Computed values

1. Pd2K4S3O3 (Cm): DFT (r2SCAN) highest zone-centre vibration of the computed cell 452.3 cm⁻¹, energy of mixing from K2PdO3 and K2PdS3 in the C2/m structure 85.44 meV/atom
2. SnNbZr (I4/mmm), biaxially strained by +2% in the (110) plane: hybrid DFT (HSE06) lowest optical phonon at the zone centre (negative if imaginary) 87.69 cm⁻¹
3. NaZn2GaO4 (I-42m), -1% biaxial strain in the (110) plane: DFT (r2SCAN) energy relative to the unstrained cell 1.127 meV/atom, mean in-plane stress, positive in tension -1.457 GPa
4. In3PtLa (I4mm), biaxially strained by -2% in the (001) plane: PET-OMAD-S (machine-learned potential) lowest optical phonon at the zone centre (negative if imaginary) 46.95 cm⁻¹
5. Ba2MgO2Cl2 (C2/m): DFT-PBEsol (remark: without LO-TO splitting) highest zone-center phonon frequency 651 cm-1
6. In4GaAs5 (Imm2): hybrid DFT (HSE06) calculated band gap 0.47 eV; vs experimental value: Ga0.2In0.8As (alloy, F-43m): band gap = 0.51 eV (film, 300 K, direct, epitaxial single crystal on (100) GaAs, n = 1e17 to 1e18 cm-3, electroreflectance)
7. Ag3NaBr3I (P4/mmm): vdW-DF-cx formation energy -0.81 eV/atom
8. SnLa3O (Pm-3m), biaxially strained by +0.8% in the (001) plane: DFT (r2SCAN) density of states within about 0.2 eV of the Fermi level 0.955 states/eV per atom, energy relative to the unstrained cell 1.548 meV/atom, mean in-plane stress, positive in tension 1.131 GPa
9. GaMo2C (P-6m2): SCAN density of states within about 0.2 eV of the Fermi level 0.571 states/eV per atom, mean Fermi velocity 3.861 10⁵ m/s
10. In2Au2Sb (P-3m1): DFT-PBEsol (remark: without LO-TO splitting) highest zone-center phonon frequency 137 cm-1
11. Cu2ZrTi (P4mm), using the HfZrCu2 cell parameters: r²SCAN+SOC density of states within about 0.2 eV of the Fermi level 0.664 states/eV per atom, mean Fermi velocity 3.818 10⁵ m/s
12. Al2Ga4BAs7 (R3m), using the Ga4Al2BP7 cell parameters: hybrid DFT (HSE06) calculated smallest direct gap 0.961 eV
13. Mn2SiSe4 (Cmmm): AM05 calculated band gap 0.00 eV
14. YInSc2Te2 (P4mm): TM volume 25.6 Å³/atom
15. AlIrRuMg (F-43m): DFT-PBEsol bulk modulus 190 GPa
16. CaAl2Te4 (P4/nbm), +1% biaxial strain in the (001) plane, other dimensions held: WC energy relative to the unstrained cell 1.032 meV/atom, mean in-plane stress, positive in tension 0.647 GPa